Calculated properties

Si3Ge2Sn in P3m1, (11-20) surface, 8.1 Å film, hydrogen-capped by PBE => surface energy referenced to the bulk and molecular H₂ 0.140 J m⁻²
Ge2Si in C2/c, (001) surface, 6.5 Å film, hydrogen-capped by PET-MAD-S 1.6 (machine-learned potential) => surface energy referenced to the bulk and molecular H₂ 0.303 J m⁻²
elemental silicon, (001) surface, H-capped slab of thickness 5.4 Å by r²SCAN => surface energy referenced to the bulk and molecular H₂ 0.510 J m⁻²
hexagonal-diamond germanium in P6₃/mmc, (0001) surface, H-capped slab of thickness 10.1 Å by PET-OMAD-S (machine-learned potential) => surface energy referenced to the bulk and molecular H₂ 0.270 J m⁻²
GeSi3 in C2/m, (001) surface, 6.7 Å film, hydrogen-capped by PBE => surface energy referenced to the bulk and molecular H₂ 0.488 J m⁻²
α-elemental tin, (001) surface, H-capped slab of thickness 10.0 Å by PET-MAD-S 1.6 (machine-learned potential) => surface energy referenced to the bulk and molecular H₂ 0.797 J m⁻²
orthorhombic ordered Si₀.₅Ge₀.₅ in Pmma, (001) surface, H-capped slab of thickness 22.4 Å by PBEsol (remark: doubtful: it includes the strain energy of another functional's geometry) => surface energy referenced to the bulk and molecular H₂ 0.574 J m⁻²
hexagonal ordered Si₀.₅Sn₀.₅ in P6₃mc, (11-20) surface, H-capped slab of thickness 8.5 Å by PBEsol => surface energy referenced to the bulk and molecular H₂ 0.314 J m⁻²
rhombohedral ordered Si₀.₂₅Ge₀.₇₅ in R3m, (11-20) surface, H-capped slab of thickness 6.0 Å by PET-MAD-S 1.6 (machine-learned potential) => surface energy referenced to the bulk and molecular H₂ 0.379 J m⁻²
trigonal GeSi₅ in P3m1, (11-20) surface, H-capped slab of thickness 7.8 Å by WC (remark: doubtful: it includes the strain energy of another functional's geometry) => surface energy referenced to the bulk and molecular H₂ 0.180 J m⁻²
monoclinic SnGe₅ (tin germanide) in C2/m, (110) surface, H-capped slab of thickness 7.9 Å by SevenNet-0 (machine-learned potential) => surface energy referenced to the bulk and molecular H₂ 0.148 J m⁻²
orthorhombic SnGeSi₄ in Imm2, (010) surface, H-capped slab of thickness 4.0 Å by PET-OMAD-S (machine-learned potential) => surface energy referenced to the bulk and molecular H₂ 0.198 J m⁻²
cubic ordered Sn₀.₅Ge₀.₅ in F-43m, (110) surface, H-capped slab of thickness 8.6 Å by LDA => surface energy referenced to the bulk and molecular H₂ 0.266 J m⁻²
rhombohedral ordered Si₀.₅Ge₀.₂₅Sn₀.₂₅ in R3m, (11-20) surface, H-capped slab of thickness 4.1 Å by PET-OMAD-S (machine-learned potential) => surface energy referenced to the bulk and molecular H₂ 0.211 J m⁻²
orthorhombic SnSi₂ (tin silicide) in Imm2, (010) surface, H-capped slab of thickness 12.3 Å by r²SCAN (remark: doubtful: it includes the strain energy of another functional's geometry) => surface energy referenced to the bulk and molecular H₂ 0.312 J m⁻²
rhombohedral ordered Sn₀.₂₅Si₀.₇₅ in R3m, (11-20) surface, H-capped slab of thickness 6.1 Å by PBE => surface energy referenced to the bulk and molecular H₂ 0.113 J m⁻²
monoclinic ordered Ge₀.₄Si₀.₆ in C2/m, (001) surface, H-capped slab of thickness 16.0 Å by AM05 (remark: doubtful: it includes the strain energy of another functional's geometry) => surface energy referenced to the bulk and molecular H₂ 0.325 J m⁻²
cubic diamond (carbon), (111) surface, H-capped slab of thickness 8.2 Å by PBEsol => surface energy referenced to the bulk and molecular H₂ -0.922 J m⁻²
trigonal SnSi₂Ge₃ in P3m1, (11-20) surface, H-capped slab of thickness 4.1 Å by MACE-MPA-0 (machine-learned potential) => surface energy referenced to the bulk and molecular H₂ 0.158 J m⁻²
monoclinic Sn₂SiGe₃ in Cm, (010) surface, H-capped slab of thickness 6.3 Å by PBE+D3(BJ) (remark: doubtful: it includes the strain energy of another functional's geometry) => surface energy referenced to the bulk and molecular H₂ 0.503 J m⁻²
2H-SiC in P63mc, (10-10) surface, 13.3 Å film, hydrogen-capped by rev-vdW-DF2 (remark: doubtful: it includes the strain energy of another functional's geometry) => surface energy referenced to the bulk and molecular H₂ 0.206 J m⁻²
Ge4Si in C2/m, (100) surface, 17.4 Å film, hydrogen-capped by PET-OMat-S (machine-learned potential) => surface energy referenced to the bulk and molecular H₂ 0.308 J m⁻²
rhombohedral ordered Sn₀.₂₅Ge₀.₇₅ in R3m, (11-20) surface, H-capped slab of thickness 8.5 Å by LDA (remark: doubtful: it includes the strain energy of another functional's geometry) => surface energy referenced to the bulk and molecular H₂ 0.295 J m⁻²
orthorhombic ordered Sn₀.₁₂₅Si₀.₈₇₅ in Cmm2, (010) surface, H-capped slab of thickness 14.3 Å by PBEsol => surface energy referenced to the bulk and molecular H₂ 0.382 J m⁻²